[PBE0@PBE] InB2N3 (Cmc21, orthorhombic): theoretical band gap E_g = 2.75 eV
[HSE06@PBE] Al4SbPAs2 (Pm), -3% biaxial strain in the (001) plane: theoretical band gap E_g = 0.83 eV
[LDA+SOC] WTa3SSe7 (P3m1, trigonal): theoretical band gap E_g = 0.00 eV
[PBE] ordered Mg0.25Cd0.5Zn0.25O (Pm, monoclinic), +3% uniaxial strain along [001]: theoretical band gap E_g = 0.55 eV
[PBE+D4] trigonal Se: theoretical band gap E_g = 0.43 eV [experiment: band gap = 1.85 eV (300 K)]
[r²SCAN] Hf2ZrGeO8 (P2, monoclinic), on the lattice of Hf2TiGeO8: theoretical band gap E_g = 4.73 eV
[PBEsol] tetragonal MgF2: theoretical band gap E_g = 6.89 eV [experiment: band gap = 12.0 eV]
[TPSS] Si3Sb4 (P63/m, hexagonal), +3% uniaxial strain along [1-100]: theoretical band gap E_g = 0.00 eV
[r²SCAN] ordered IrPdGe0.25Si1.75 (Pm, monoclinic), +1.5% shear strain between [010] and [001]: theoretical band gap E_g = 0.00 eV
[r²SCAN] Sn2HfZrO6 (P4/mmm), on the lattice of Pb2HfZrO6: theoretical band gap E_g = 2.12 eV
[BLYP] SnSiO4 (I41md): theoretical band gap E_g = 2.76 eV
[TPSS] RbCuTiN2 (P-4m2), +3% uniaxial strain along [100]: theoretical band gap E_g = 0.70 eV
[LDA] Ta2Ag (P-3m1, trigonal): theoretical band gap E_g = 0.00 eV
[r²SCAN+D3(BJ)] Ga4Al2P3As3 (P3m1, trigonal): theoretical band gap E_g = 1.28 eV
[r²SCAN] ZrNb2CN2 (P3m1, trigonal): theoretical band gap E_g = 0.00 eV
[r²SCAN] NbPO5 (P4/nmm), -1% biaxial strain in the (001) plane: theoretical band gap E_g = 3.78 eV